Calculated properties

crystal  case  functional  remark  mean effective coordination number of Zn  mean bond length of Zn [Å]  mean Bader charge of Zn [e]  shortest distance from Zn to O vacancy [Å]  mean change in the bond vectors far from the dopants [Å]
a free-standing (001) film of 6 cation layers cut from polar orthorhombic (Pca21) ZrO2  polar axis c, 1×2 cell, with 2 × (OH⁻ added on the positive face and H⁺ added on the negative face), doped with 1 Zn for Zr and 1 O vacancy per 53 Å² cell, dopants in the outermost cation layer at the polarization's positive face  r2SCAN+rVV10  not checked against measurements; the doped film is only metastable  3.8  2.006  1.33  2.29  0.01